DFT results

Calculations on F2SSr2 (P-3m1) with r²SCAN (remark: without LO-TO splitting) yield a highest optical phonon frequency at Γ of 290 cm⁻¹.